Relaxed structures from a DFT study of the gas-phase ligand exchange Co(acac)2 + SiH2I2 → Co(acac)I + SiH2IOC(CH3)(CHC(CH3)(O)); acac: acetylacetonate

They can include metastable forms and fragments. Learned potentials proposed many of the starting structures.

The products' complex (10 C, 1 Co, 16 H, 2 I, 4 O and 1 Si atoms, quartet), relaxed in ωB97X-D3(BJ):
34
pbc="F F F"
Co 0.594 -1.126 0.959
C -3.614 -1.465 1.119
H -3.836 -0.498 1.596
H -4.281 -2.236 1.526
H -3.804 -1.351 0.04
C -2.153 -1.788 1.326
O -1.341 -0.907 0.885
C -1.799 -2.987 1.967
H -2.613 -3.635 2.291
C -0.484 -3.426 2.237
C -0.279 -4.74 2.951
H -1.223 -5.24 3.201
H 0.33 -5.398 2.312
H 0.297 -4.558 3.871
O 0.583 -2.805 1.934
C -1.319 1.641 -1.299
H -1.358 0.6 -0.939
H -1.887 2.248 -0.576
H -1.765 1.72 -2.297
C 0.101 2.084 -1.29
O 0.663 2.047 -0.108
C 0.765 2.527 -2.423
H 0.249 2.521 -3.381
C 2.08 3.006 -2.34
C 2.81 3.53 -3.536
H 2.153 3.636 -4.408
H 3.621 2.823 -3.776
H 3.277 4.494 -3.288
O 2.731 3.03 -1.235
I 1.643 0.722 2.513
Si 2.322 2.178 0.305
H 2.588 3.337 1.167
H 3.328 1.142 0.083
I 1.622 -1.127 -1.385

The reactants' complex (10 C, 1 Co, 16 H, 2 I, 4 O and 1 Si atoms, quartet), relaxed in ωB97X-D3(BJ):
34
pbc="F F F"
Co 0.393 0.21 -0.555
C -0.634 3.54 1.817
H 0.352 4.028 1.855
H -1.423 4.298 1.738
H -0.758 2.981 2.759
C -0.655 2.553 0.676
O 0.305 1.715 0.67
C -1.702 2.606 -0.266
H -2.448 3.39 -0.135
C -1.862 1.748 -1.371
C -3.023 1.963 -2.311
H -2.635 2.098 -3.332
H -3.639 2.828 -2.034
H -3.648 1.056 -2.318
O -1.105 0.765 -1.666
C 4.108 -1.25 -1.953
H 4.725 -0.41 -1.598
H 3.942 -1.098 -3.031
H 4.645 -2.194 -1.793
C 2.775 -1.208 -1.246
O 2.113 -0.134 -1.403
C 2.367 -2.326 -0.484
H 3.054 -3.171 -0.437
C 1.155 -2.448 0.214
C 0.868 -3.703 0.999
H 0.739 -3.432 2.059
H 1.668 -4.45 0.909
H -0.082 -4.137 0.652
O 0.233 -1.563 0.255
I -3.96 -0.287 3.161
Si -1.915 -0.954 2.033
H -1.847 -0.104 0.838
H -2.024 -2.395 1.759
I -0.083 -0.517 3.539

An intermediate (10 C, 1 Co, 16 H, 2 I, 4 O and 1 Si atoms, quartet), relaxed in ωB97X-D3(BJ):
34
pbc="F F F"
Co -0.386 0.238 -1.075
C -4.294 1.841 -0.779
H -4.847 0.938 -1.079
H -4.833 2.35 0.031
H -4.247 2.501 -1.659
C -2.89 1.448 -0.389
O -2.23 0.837 -1.29
C -2.416 1.771 0.899
H -3.101 2.301 1.56
C -1.137 1.472 1.406
C -0.785 1.896 2.812
H -0.47 1.01 3.384
H -1.618 2.39 3.329
H 0.076 2.58 2.769
O -0.209 0.861 0.781
C 3.438 -1.161 0.56
H 3.429 -0.293 1.237
H 4.251 -1.005 -0.165
H 3.646 -2.069 1.139
C 2.114 -1.253 -0.146
O 1.745 -0.238 -0.876
C 1.342 -2.396 -0.027
H 1.75 -3.217 0.561
C 0.098 -2.614 -0.689
C -0.497 -4.001 -0.686
H -1.528 -3.948 -0.305
H 0.086 -4.713 -0.089
H -0.552 -4.356 -1.726
O -0.559 -1.731 -1.298
I 4.233 3.309 -2.136
Si 2.869 1.295 -1.377
H 2.845 1.709 0.033
H 3.799 0.325 -1.978
I 0.88 1.921 -2.734
